DFT results

Calculations on a hydroxyl's H at an O vacancy holding two H (charge +2) in underdense amorphous InGaZnO4 of density 4.75 g/cm³ with LAK on r²SCAN geometries (remark: such values missed their lab check, which had only other elements; a learned potential made the glass; some sites include a lasting rearrangement of the glass) yield a size of the quadrupole coupling C_Q of ²H (mean over 8 sites) of 0.276 MHz, a size of the quadrupole coupling C_Q of ²H (lowest of 8 sites) of 0.184 MHz, a size of the quadrupole coupling C_Q of ²H (highest of 8 sites) of 0.307 MHz and a scatter (1σ) of the size of the quadrupole coupling C_Q of ²H (over 8 sites) of 0.041 MHz.